formula  space group  functional  bulk modulus K [GPa]
GaYN2  P3m1  MACE-MPA-0 (machine-learned potential)  96